Simulation summary

compound & space group & method & number of electrons in occupied 5s states per In atom & In 5s-band center vs. VBM (occupied states) [eV] & number of electrons in occupied 5p states per In atom & In 5p-band center vs. VBM (occupied states) [eV] & number of electrons in occupied 3d states per Cr atom & Cr 3d-band center vs. VBM (occupied states) [eV] \\
\hline
orthorhombic CaIn$_2$CrF$_6$ & Pmmn, no. 59 & r2SCAN+U & 1.8 & -2.82 & 0.5 & -4.72 & 4.3 & -1.40 \\